First-principles data

According to HSE06+D3, C14H18Au2Cl4N2 [C2/m] (+0.75% biaxial strain in the (001) plane) has a longest distance from Cl to its first shell of neighbours of 2.718 Å and a strain normal to the (001) plane of -0.496 %.
At the PET-OMat-S (machine-learned potential) level, Mg2ZrSnN4 [P2/m] shows a formation energy of -0.83 eV per atom.
According to r2SCAN, V2Ru3Ir3 [R-3m] (sheared by +1.8% between the [0001] and [11-20] axes) has a mean distance to the nearest neighbour of 2.663 Å, a shortest distance from Ru to its first shell of neighbours of 2.663 Å and a longest distance from Ru to its first shell of neighbours of 2.703 Å.
According to HSE06, Mg5Co6Al [Immm] (remark: doubtful: the cell isn't fully relaxed) has a volume of 15.6 Å³ per atom.
At the HSE06 level, ordered Ag2ZnSn0.5Si0.5O4 [P1] ((100)-plane biaxial strain: -2.4%) shows a volume of 13.9 Å³ per atom.
According to r2SCAN, MnFeHfGa2 [I-4m2] (constrained to the MnFeHfSi2 lattice) has a net magnetic moment of 0.84 μB per atom.
According to PBEsol, TiCo5 [Cm] ((010)-plane biaxial strain: -0.75%) has a lattice constant a of 9.047 Å, a lattice constant b of 2.564 Å, a lattice constant c of 5.827 Å, a density of 8.723 g/cm³, a mean distance to the nearest neighbour of 2.407 Å and a shortest distance from Ti to its first shell of neighbours of 2.437 Å.
According to optB86b-vdW, Zn2OS [Pmmn] (remark: doubtful: it includes the strain energy of another functional's geometry) has a formation energy of -1.03 eV per atom.
At the PET-MAD-S 1.6 (machine-learned potential) level, In4Al3P2As5 [R3m] shows a shear modulus (Hill average) of 31.75 GPa, a Young's modulus (Hill average) of 81.69 GPa, an elastic constant C11 of 111.2 GPa, an elastic constant C12 of 42.98 GPa, an elastic constant C13 of 34.98 GPa and an elastic constant C33 of 125.6 GPa.
According to PBEsol, TaAu5 [P4/mmm] (remark: without LO-TO splitting) has a highest zone-center phonon frequency of 172 cm⁻¹.
At the r2SCAN level, Zr4Pd5In [P4/mmm] (+1% uniaxial strain along [110]) shows a lattice constant a of 3.378 Å, a lattice constant c of 16.25 Å, a density of 9.061 g/cm³, a mean distance to the nearest neighbour of 2.854 Å, a shortest distance from Zr to its first shell of neighbours of 2.812 Å and a longest distance from Zr to its first shell of neighbours of 3.378 Å.
At the MACE-MPA-0 (machine-learned potential) level, MgVGaO4 [Imma] shows a bulk modulus of 175 GPa.
At the PBEsol level, Ac2OH4 [R-3m] shows a bulk modulus of 83 GPa.
At the r²SCAN+rVV10 level, Al2CO [R-3m] (remark: doubtful: it includes the strain energy of another functional's geometry) shows a formation energy of -1.51 eV per atom.
According to SevenNet-l3i5 (machine-learned potential), IrCu6 [R-3m] has a bulk modulus of 170 GPa.
At the HISS level, Co3RuAg6Cu6 [Pm] (-0.5% axial strain in the [100] direction) shows a theoretical band gap of 0.00 eV.